Computed values

crystal  symmetry  theory  m_e* [m_0]
AgW2O2F9  P2/c, no. 13  r2SCAN+rVV10  12.00
C4H20N18O2  P-1, no. 2  r2SCAN+rVV10  4.50
KBeCrS3  Cmcm, no. 63  r²SCAN  1.00
C10H11AuIN3  P-1, no. 2  r2SCAN+rVV10  4.50
C7H5ClO2Ru  P21/c, no. 14  r2SCAN+rVV10  13.00
Sn3(P2O7)2  P21/c, no. 14  r²SCAN  3.10
1T-VS2  P-3m1  HSE06  0.40
NbMoS4  Pm, no. 6  r2SCAN+rVV10  1.10
CsIBr4  C2/c, no. 15  r2SCAN+rVV10  2.70
CaTa2O3(PO4)2  C2/c, no. 15  r²SCAN  1.90
Rb2ZnGe  Cmcm, no. 63  r²SCAN  0.49
Sr2LuSbO6  R-3, no. 148  r²SCAN  0.41
Fr2RaP2O6  R-3m  r²SCAN  0.49
C20H24Cl4N2O4Pd  P-1, no. 2  r2SCAN+rVV10  17.00
Pb2GeF8  C2/m, no. 12  r²SCAN  0.88
Fr4PdSi2O7  P-1, no. 2  r²SCAN  4.00
RbTl2TaSe4  I-42m, no. 121  r2SCAN+rVV10  1.40
Cs2TlMn2Cl7  I4/mmm, no. 139  r2SCAN+U+rVV10  4.40
CaFeP2O7  P-1  r2SCAN+U  17.00
Li2MgGeCl6  R3, no. 146  r²SCAN  1.70
Cs2RbGdF6  Fm-3m, no. 225  r²SCAN  0.52
Rb2Pt(H2O2)(CN)4  C2/c, no. 15  r²SCAN  0.59
ordered Rb3OBr0.5Cl0.5  Cmmm, no. 65  r2SCAN+rVV10  0.39
Na2CuAlAs2  Ibam, no. 72  r²SCAN  0.14
Na3Tl3SnO8  R-3m, no. 166  r²SCAN  0.30
Rb4OBr2  I4/mmm  r2SCAN+rVV10  0.41
NiAuF5  C2/c, no. 15  r2SCAN+U  18.00
Rb3TlRu2O8  P-3m1  r²SCAN  4.70
herderite (CaBe(PO4)F)  -  r²SCAN  0.64
RbKCrO3  P-1, no. 2  r2SCAN+U  3.90
C3H9Cl4SSb  C2/c, no. 15  r2SCAN+rVV10  2.20
C16H14BrNO4  P21  r2SCAN+rVV10  9.40